Within r²SCAN+rVV10, a surface Ru atom (bonded to 9 Ru, and to Cl and Si of the adsorbate; level with the adsorbate-free surface's top heavy atom) beside reacted SiHCl3 (split into Cl2Si (on Ru), H (on Ru) and Cl (on Ru)) on adsorbate-free Ru(0001) (coverage 0.99 per nm²) (remark: other products may be lower) is found to have a minimum Ru–Ru bond length of 2.59 angstrom, a longest Ru-Ru bond distance of 2.77 angstrom, a Ru–Cl bond length to the adsorbate of 2.52 angstrom and a Ru–Si bond length to the adsorbate of 2.91 angstrom.